Simulation summary

* CdHgMg₂Se₃Te (space group P1): DFT-PBEsol bulk modulus 46 GPa